First-principles data

| Formula | Space group | Theory | Result |
|---|---|---|---|
| ScCoSn | P4/nmm | r²SCAN | Drude plasma frequency 2.57 eV; root mean square (RMS) electron velocity on the Fermi surface 3.01 ×10⁵ m/s; resistivity–mean free path product (ρλ) 25.4 ×10⁻¹⁶ Ω m²; smallest principal plasma frequency 2.06 eV; ω_p,max 2.79 eV; product of bulk resistivity and mean free path (ρ_0λ) along the optimal axis 21.0 ×10⁻¹⁶ Ω m² |
| Sr₂PtRuO₆ | No. 12 | r²SCAN | Drude plasma frequency 1.60 eV; root mean square (RMS) electron velocity on the Fermi surface 2.79 ×10⁵ m/s; resistivity–mean free path product (ρλ) 59.5 ×10⁻¹⁶ Ω m²; smallest principal plasma frequency 0.91 eV; ω_p,max 1.94 eV; product of bulk resistivity and mean free path (ρ_0λ) along the optimal axis 43.9 ×10⁻¹⁶ Ω m² |
| elpasolite Rb₂KGaF₆ | No. 225 | r²SCAN | nearest-neighbour bond length d(Ga–F) 1.90 angstrom; nearest-neighbour bond length d(K–F) 2.50 angstrom; nearest-neighbour bond length d(Rb–F) 3.12 angstrom |
| MnNi₄Pt | No. 216 | r²SCAN | absolute local spin moment on Mn including SOC 3.92 μB; absolute local spin moment on Ni including SOC 0.68 μB; absolute local spin moment on Pt including SOC 0.22 μB; net spin magnetic moment including spin–orbit interaction 6.57 μB per formula unit |